DFT results

[r2SCAN meta-GGA] low-density non-crystalline InGaZnO4 (mass density 5.53 g/cm³), O atom (bonded to 2 In and 1 Ga; 3.93 Å from the defect) at interstitial H (charge -1; as H on metal; nearest metals Ga at 1.6 Å, Zn at 2.0 Å, Ga at 2.6 Å, Zn at 3.1 Å and In at 3.2 Å) (remark: not checked against measurements; a learned potential made the glass; usually not the lowest form at this charge; without the cell's charged background, about 0.2 eV higher per unit of positive charge; with the core hole its sign may differ): O 1s BE shift (initial state only) vs. mean O BE of the defect-free film = -0.43 eV, O 1s binding energy shift in the initial-state approximation, relative to the same atom without the defect = -0.14 eV